DFT results

cubic iron rhodium (110)/tetragonal magnesium fluoride (110) by r²SCAN+rVV10 -> shortest distance across 2.16 Å, interface dipole 0.26 eV
cubic YPt$_2$ (100)/trigonal SrMg$_2$As$_2$ (0001) by r²SCAN+rVV10 -> shortest distance across 2.46 Å, interface dipole 0.66 eV
orthorhombic potassium niobate (100)/orthorhombic strontium bismuth tantalate (100) by r²SCAN+rVV10 -> shortest distance across 2.14 Å
tetragonal barium titanate (100)/cubic copper vanadium selenide (100) by r²SCAN+rVV10 -> shortest distance across 1.97 Å